Calculated properties

AgCu2 (Fd-3m), neutral Ag-on-Cu antisite, 48-atom cell, Cu-rich
functional: PET-OMat-S (machine-learned potential)
formation enthalpy: 0.23 eV

Cu2SiSe3 (No. 36), (100)-oriented surface, film 17.2 angstroms in thickness
functional: HSE06
surface energy: 0.14 J m-2

AgInGeO4 (No. 82), (100)-oriented surface, film 10.8 angstroms in thickness
functional: LDA
remark: doubtful: it includes the strain energy of another functional's geometry
surface energy: 0.89 J m-2

MnIn2S2Se2 (No. 5), neutral manganese-on-indium antisite defect (site 1 of 2), 35-atom supercell
functional: PBEsol
theoretical widest DOS gap near the Fermi level EF: 0.505 eV
theoretical energy gap between occupied and unoccupied states: 0.000 eV

Ba2Au3Sn4Ge (No. 115), neutral missing tin atom (site 2 of 3), 30-atom supercell
functional: PBEsol
electronic density of states near the Fermi level (within about 0.4 eV): 0.388 states/eV per atom

RhPt2Zn4 (No. 139), neutral platinum self-interstitial, 28-atom supercell, referenced to the pure elements
functional: PET-OMat-S (machine-learned potential)
remark: doubtful: it relaxed to a cell whose proportions differ from the given one's by over 8%
formation enthalpy: -0.64 eV

Ca2MgPt2 (No. 71)
functional: PBEsol
cell volume per atom: 21.5 A^3/atom

MgLaPd2Zn (No. 119), (100)-oriented surface, film 8.0 angstroms in thickness
functional: HSE06
remark: doubtful
electronic density of states near the Fermi level (within about 0.2 eV): 0.426 states/eV per atom

CuBiSeTe (No. 166), 2D slab, 2 ML
functional: r2SCAN+D3(BJ)
theoretical bandgap energy: 0.62 eV

ordered InP0.5As0.5 (No. 29), (100)-oriented surface, film 10.9 angstroms in thickness
functional: PET-OMAD-S (machine-learned potential)
surface energy: 0.51 J m-2

NiAu2Sn4 (No. 12), (001)-oriented surface, film 11.5 angstroms in thickness
functional: r2SCAN
surface energy: 0.89 J m-2

PdSnSe3 (No. 12), neutral missing palladium atom, 30-atom supercell, referenced to the pure elements
functional: r2SCAN
remark: doubtful: it includes the strain energy of another functional's geometry
formation enthalpy: 2.25 eV

LiZrRhSn (No. 216), palladium replacing rhodium, 1 out of 8
functional: HSE06
theoretical widest DOS gap near the Fermi level EF: 1.581 eV
theoretical energy gap between occupied and unoccupied states: 0.000 eV

Hf2PtAl2 (No. 127)
functional: r2SCAN
electronic density of states near the Fermi level (within about 0.4 eV): 0.354 states/eV per atom

CdHfF6 (No. 225), (001)-oriented surface, film 12.6 angstroms in thickness
functional: rev-vdW-DF2
remark: doubtful: it includes the strain energy of another functional's geometry
surface energy: 0.34 J m-2

Sr2CoZnO2Se2 (No. 8), sulfur replacing oxygen (next to 1 Zn), 1 out of 8
functional: LDA+U
net magnetic moment of the simulation cell (spin only): 0.000 Bohr magnetons
largest atomic spin magnetic moment: 2.474 Bohr magnetons

In3Te4 (No. 166), antimony replacing indium (site 1 of 2), 1 out of 12
functional: rVV10
energy of substitution: 0.53 eV

Na2UO4 (Pbam), (100) surface, 14.2 Å film
functional: r2SCAN
surface energy: 0.59 J m-2

VCr3Fe5 (Imm2)
functional: optB86b-vdW
remark: doubtful
electronic density of states near the Fermi level (within about 0.4 eV): 1.150 states/eV per atom
spin polarisation near the Fermi level: 25.52 %
largest atomic spin magnetic moment: 2.181 Bohr magnetons

Heusler MnCo2Si (Fm-3m), Nb substituting for Si, 1 in 8
functional: r2SCAN+rVV10
electronic density of states near the Fermi level (within about 0.4 eV): 0.299 states/eV per atom
spin polarisation near the Fermi level: 86.82 %
net magnetic moment of the simulation cell (spin only): 41 Bohr magnetons
largest atomic spin magnetic moment: 3.250 Bohr magnetons

SC16 GaAs, iridium replacing gallium, 1 out of 16
functional: HSE06
remark: doubtful: it includes the strain energy of another functional's geometry
energy of substitution: 1.81 eV

MgZn5SeTe5 (No. 1), bismuth replacing zinc (site 1 of 5), 1 out of 10
functional: LAK
remark: doubtful: it includes the strain energy of another functional's geometry
energy of substitution: 2.62 eV

AlB2-type YB2, barium replacing yttrium, 1 out of 8
functional: r2SCAN+SOC
electronic density of states near the Fermi level (within about 0.4 eV): 0.368 states/eV per atom

La8PtAu2 (No. 12)
functional: r2SCAN
minimum interatomic distance: 3.009 angstrom

Sc2HfP2 (No. 127)
functional: r2SCAN
unit cell dimension a: 6.998 angstrom
c-axis length: 3.639 angstrom
density: 6.155 g/cm3
⟨dNN⟩: 2.652 angstrom
minimum interatomic distance: 2.647 angstrom

Y3Fe8Ni (No. 166), neutral missing iron atom (7-fold site), 36-atom supercell
functional: HSE06
electronic density of states near the Fermi level (within about 0.4 eV): 0.451 states/eV per atom
spin polarisation near the Fermi level: -34.47 %
net magnetic moment of the simulation cell (spin only): 55.27 Bohr magnetons
largest atomic spin magnetic moment: 2.950 Bohr magnetons

IrNi3B2 (No. 12)
functional: PBEsol
ΔEf: -0.23 eV atom⁻¹

In4Bi3SbO8 (No. 166)
functional: HSEsol
remark: doubtful: it includes the strain energy of another functional's geometry
E_mix (ref. InBiO2 and InSbO2, both R-3m): -3.829 meV per atom

Rb2MnHgCl6 (R-3), neutral Rb vacancy, 30-atom cell
functional: r2SCAN+rVV10
remark: not the ground state
net magnetic moment of the simulation cell (spin only): 14 Bohr magnetons
largest atomic spin magnetic moment: 4.374 Bohr magnetons

Ta2CN (No. 187), (11-20)-oriented surface, film 8.9 angstroms in thickness
functional: BEEF-vdW
E_vac − EF: 4.64 eV

In6GaN7 (No. 148), mercury replacing indium, 1 out of 12
functional: HSE06
energy of substitution: 3.52 eV

SrCaZnPAs (No. 36), neutral zinc-on-phosphorus antisite defect, 30-atom supercell
functional: HSE06
theoretical widest DOS gap near the Fermi level EF: 0.448 eV
theoretical energy gap between occupied and unoccupied states: 0.135 eV
net magnetic moment of the simulation cell (spin only): 1 Bohr magnetons